unsupported 6-cation-layer (100) slab cleaved from ferroelectric o-HfO₂ (Pca21), polar axis c, 1×2 cell, bare, doped with 2 Nd for Hf and 1 O vacancy per 51 Å² cell, dopants in the second cation layer by LDA on r²SCAN+rVV10 geometries (remark: the same calculation in r2SCAN+rVV10 missed its lab check; the doped film is only metastable; the doped film is only metastable with the dopants in the middle; includes a rearrangement of a face with the dopants in the middle) → segregation energy from the film center, negative if favorable -0.314 eV per Nd